Simulation summary

We ran r2SCAN meta-GGA on NiPt4Co3 in I4/mmm, No. 139 and found that its volume is 13.3 Å^3/atom.
We ran EAM (force field) on Pd4W in R-3m, No. 166 and found that its volume is 15.5 Å^3/atom.
We ran r2SCAN meta-GGA on Sc3GeTe2 in C2/c and found that its volume is 24.0 Å^3/atom.
When MgIn6Sn2 in P-3m1 is calculated with DFT-LDA, the volume is 24.8 Å^3/atom.
When beta-Nb2C in P-31m is calculated with r2SCAN meta-GGA, the volume is 14.0 Å^3/atom.
When NiY3Te in P2_1/m, No. 11 is calculated with DFT (PBEsol), the volume is 25.0 Å^3/atom.
When Rh4Cr in I4/m, No. 87 is calculated with DFT (PBEsol), the volume is 13.2 Å^3/atom.
We ran r2SCAN meta-GGA on AlMg3 in Fmmm, No. 69 and found that its volume is 20.6 Å^3/atom.